DFT results

rSCAN run on Ni2AsI, atomically thin sheet (remark: doubtful) finished: vacuum work function = 5.36 eV
PBEsol run on SnSeTe, atomically thin sheet (remark: doubtful) finished: vacuum work function = 5.31 eV
r2SCAN+rVV10 run on NbWTe4, atomically thin sheet finished: vacuum work function = 5.09 eV
PBE run on TiVSe2Te2, atomically thin sheet, in-plane εxx = εyy = +2% (remark: doubtful) finished: vacuum work function = 4.79 eV
PBEsol run on VSnS4, sheet, +2% biaxial strain in its plane finished: vacuum work function = 6.04 eV
PBEsol run on Hf2MoSnS8, sheet finished: vacuum work function = 5.86 eV
PBEsol run on TiSnSSe3, atomically thin sheet, +3% uniaxial strain along the shortest lattice vector, other dimensions fixed finished: vacuum work function = 5.84 eV
LDA run on MgCu2O3, atomically thin sheet (remark: doubtful) finished: vacuum work function = 4.79 eV
rev-vdW-DF2 run on PbTiSe3, atomically thin sheet (remark: doubtful) finished: vacuum work function = 5.86 eV
PW91 run on ZrSnSe4, sheet finished: vacuum work function = 5.83 eV
PBE run on HfVSe4, atomically thin sheet (remark: doubtful) finished: vacuum work function = 5.17 eV
PBEsol run on ReSSe, atomically thin sheet (remark: doubtful) finished: vacuum work function = 4.30 eV
r2SCAN run on MoReTe4, atomically thin sheet finished: vacuum work function = 4.53 eV
LDA run on VS2, atomically thin sheet, in-plane εxx = εyy = +0.8% finished: vacuum work function = 5.67 eV
PBEsol run on Fe2SSe, atomically thin sheet, +3% uniaxial strain along the shortest lattice vector, other dimensions fixed (remark: doubtful: the k-mesh, or the interpolation on it, may be too coarse) finished: vacuum work function = 4.61 eV
PBE run on HfZrSe2Te2, atomically thin sheet, in-plane εxx = εyy = +3% finished: vacuum work function = 4.81 eV
LDA run on Nb2Se3Te, atomically thin sheet, in-plane εxx = εyy = +3% (remark: doubtful) finished: vacuum work function = 5.74 eV
PBE run on ZrTe2, atomically thin sheet, in-plane εxx = εyy = +1.5% finished: vacuum work function = 4.88 eV
MS2 run on NiO, atomically thin sheet, in-plane εxx = εyy = +2% finished: vacuum work function = 4.84 eV
PBE run on NbSSe, atomically thin sheet, uniaxially strained in-plane by +3%, normal to a shortest lattice vector (remark: doubtful) finished: vacuum work function = 5.76 eV
PBE+D3(BJ) run on Na2AlGaSe2Te2, atomically thin sheet finished: vacuum work function = 3.79 eV
r2SCAN run on MoReS4, sheet, +2.4% biaxial strain in its plane finished: vacuum work function = 4.55 eV
rev-vdW-DF2 run on GeBiSbS4, atomically thin sheet, uniaxially strained in-plane by +2%, normal to a shortest lattice vector (remark: doubtful) finished: vacuum work function = 6.31 eV
LDA run on TaS2, sheet, +0.8% biaxial strain in its plane finished: vacuum work function = 5.26 eV